## beta-GaTe, substitutional Ta on the Te site (Ta(Te)), 1 in 16
rVV10 results
ΔE_sub: 4.29 eV

## Pd4Au3Sn (I4/mmm), (100) surface, 8.4 Å film
HSE12s results
calculated band-gap energy: 0.00 eV

## Ba2TeH2 (I4/mmm)
DFT-r2SCAN results
CBM effective mass: 0.47 m_e

## Fe4Al3Si (P4/mmm), In substituting for Al (14-fold site), 1 in 12
DFT-PBEsol results
remark: doubtful
near-E_F spin polarization: -39.93 %
net μ_spin per cell: 6.751 μB